Calculated properties

Within r2SCAN, AgCu3 (space group Pmmn, orthorhombic) is found to have a DOS near EF (about ±0.2 eV) of 0.317 states/eV per atom.

Within r2SCAN, Sn2LaKO6 (space group P4/mmm, tetragonal) is found to have a V/N of 13.4 Å³ per atom.

Within PBEsol, Ag3AsSSe3 (space group Cm, monoclinic) is found to have a crystal density of 5.852 g/cm³, a mean nearest-neighbour (NN) spacing of 2.380 Å, a unit-cell edge length a of 8.796 Å, a lattice parameter b of 8.130 Å, a c of 6.864 Å and a β (conventional cell) of 129.5 °.

Within r2SCAN, Ta3SnGe5 (space group C2) is found to have a DOS near EF (about ±0.2 eV) of 0.355 states/eV per atom.

MnCa2I6 (space group P-31m, trigonal) was studied in rev-vdW-DF2, where its ΔHf equals -1.52 eV per atom.

ZnMgPb2S4 (space group Pmm2, orthorhombic) was studied in LDA, where its calculated minimum vertical band gap equals 0.982 eV.

Within PET-OMat-S (machine-learned potential), GeSi4C7 (space group Amm2, orthorhombic) (remark: doubtful: it includes the strain energy of another functional's geometry) is found to have a ΔHf of 0.95 eV per atom.

Ce2S2Cl5 (space group Cmmm, orthorhombic) was studied in SevenNet-0 (machine-learned potential), where its ΔHf equals -1.76 eV per atom.

MgAg2MnO4 (space group P2/m) (-2.25% biaxial strain in the (001) plane) was studied in HSE06, where its distance from Ag to its farthest first-shell neighbor equals 2.096 Å and its relative change in the (001) interplanar spacing equals 0.817 %.

CoCeAs2 (space group P4/nmm, tetragonal) was studied in PBEsol, where its spin polarization near the Fermi level equals 29.55 % and its maximum local spin moment equals 0.589 μB.

HfPt2S2Se4 (space group P-3m1) (on the lattice of TiPt2S2Se4) was studied in TPSS, where its DOS near EF (about ±0.2 eV) equals 0.123 states/eV per atom.

Within GW (G0W0 from PBEsol), LiF2H (space group R-3m, rhombohedral) (biaxial ε∥ = +1.5%, (11-20) plane) is found to have a calculated minimum vertical band gap of 12.65 eV.

AgBC4N4 (space group P-43m, cubic) (uniaxial strain ε = -1.6% along [001]) was studied in DD-r²SCANH, where its calculated minimum vertical band gap equals 8.582 eV.

AlCu2Rh2Ti3 (space group Pmm2, orthorhombic) (biaxial ε∥ = +0.8%, (001) plane) was studied in PBEsol, where its calculated VBM–CBM gap equals 0.00 eV.

Within PBEsol, SnCuRuSc (space group F-43m, cubic) (using the ScCoCuSn cell parameters) is found to have a K0 of 197 GPa.

Within r2SCAN, Ni4Ta (space group R-3m, rhombohedral) is found to have a crystal density of 11.22 g/cm³, a mean nearest-neighbour (NN) spacing of 2.491 Å, a unit-cell edge length a of 2.632 Å, a c of 30.79 Å and an average distance from the Ta site to its 12 nearest neighbors of 2.664 Å.